Computed values

Within r2SCAN+rVV10, Ba12Ga3AlTe2O24 (space group Amm2) is found to have a bulk modulus of 90 GPa.